DFT results

Al2SeS, atomically thin sheet, biaxial strain ε_∥ = +2% / r²SCAN / m_e* 0.48 m_0
YPbPI2 in #187 / PBE+D3(BJ) / m_e* 1.05 m_0
Sc3In2N5 in #166, (0001)-plane biaxial strain: +1.6%, cell clamped out of plane / GGA-PBEsol (remark: doubtful: the differences between the cells may be largely numerical noise or rounding) / m_e* 0.38 m_0
thortveitite-type In2Si2O7, at p = 5 GPa / GGA-PBEsol / m_e* 0.35 m_0
C3Si2 in #160 / r²SCAN / m_e* 0.41 m_0
Zr2SnPtS8 in #12, ε_biax = +1.2% in the (100) plane / GGA-PBE / m_e* 0.46 m_0
MgCdZn3O5 in R3m / GGA-PBE / m_e* 0.15 m_0
Sc2GaAlO6 in #8 / GGA-PBEsol / m_e* 0.48 m_0
B2PN, atomically thin sheet, uniaxial ε = +1.6% along the shortest lattice translation / GGA-PBE (remark: doubtful: the differences between the cells may be largely numerical noise or rounding) / m_e* 0.56 m_0
BaPbZr2O6 in #25, ε_biax = -1.5% in the (100) plane / GGA-PBE / m_e* 0.72 m_0
W3MoS2Se6 in #156, ε_biax = -0.8% in the (0001) plane / PBE+D3(BJ) / m_e* 0.68 m_0
SrCaHf2O6 in #123 / PBEsol+U / m_e* 0.48 m_0
BeCd2ZnSe4 in Pm, +1.5% biaxial strain in the (100) plane, other dimensions held / GGA-PBE / m_e* 0.11 m_0
CaNb2O6 in #136, ε_biax = -2.4% in the (001) plane / PW91 / m_e* 1.13 m_0
SrBrI, atomically thin sheet / PBE+D3(BJ) / m_e* 0.67 m_0
Al2O3 in #148, ε_biax = -4.5% in the (0001) plane / mBJ / m_e* 0.45 m_0
Sr2ZrHfO6 in #127 / PW91 / m_e* 0.68 m_0
YScGaN3 in #44, at p = 5 GPa / GLLB-SC / m_e* 0.42 m_0
GaAl4PAs4 in #160 / GGA-PBE / m_e* 0.10 m_0
InGaO3 II, ε_biax = +1% in the (0001) plane / rev-vdW-DF2 / m_e* 0.18 m_0
SnSi7C8 in #8 / LAK (remark: doubtful) / m_e* 0.37 m_0
HgZn3S4 in #156, ε_biax = +0.75% in the (0001) plane / GGA-PBEsol / m_e* 0.11 m_0
Mg3ZnS4 in #12, ε_biax = -2.4% in the (010) plane / LAK (remark: doubtful) / m_e* 0.36 m_0
Al3PAs2 in #36, +3% strain along [010], no Poisson relaxation / PBEsol+D3 / m_e* 0.31 m_0